Calculations on a near-interface Ga dangling bond with three N back-bonds at SiO2 on both polar faces of Al0.25Ga0.75N (0.6 Å into the Al0.25Ga0.75N from interface 1, the metal face, (0001), of Al0.25Ga0.75N against SiO2, total charge 0, reaction: among the atoms of Ga-H + H′2, a step that breaks Ga-H and H-H and forms Ga-O and H-H) with r2SCAN+rVV10 (remark: one path at one site in one model; a more direct path may be much lower; the H2 is bound to the site; not checked against measurements) yield an E(TS) w.r.t. isolated passivated site (q = 0) + gas-phase H2 of 0.20 eV.